Computed values

| compound | system | functional | remark | initial-state C 1s binding-energy shift from the perfect crystal (one atom 2.6 Å from the defect's centre) [eV] | initial-state C 1s binding-energy shift from the perfect crystal (one atom 2.7 Å from the defect's centre) [eV] | initial-state C 1s binding-energy shift from the perfect crystal (one atom 3.2 Å from the defect's centre) [eV] | initial-state C 1s binding-energy shift from the perfect crystal (one atom 3.4 Å from the defect's centre, the lower in value of 2 sorts there) [eV] | initial-state C 1s binding-energy shift from the perfect crystal (one atom 3.4 Å from the defect's centre, the higher in value of 2 sorts there) [eV] | initial-state C 1s binding-energy shift from the perfect crystal (one atom 3.5 Å from the defect's centre) [eV] |
|---|---|---|---|---|---|---|---|---|---|
| 4H-carborundum | defect pair of a Cl-for-C substitution and a N-for-C substitution (Cl_C–N_C), 4H, q = +2, C site (4 × Si at 1.88–1.90 Å) | r2SCAN meta-GGA | such values missed their lab check | 0.87 | 0.88 | 1.04 | 0.54 | 1.05 | 0.81 |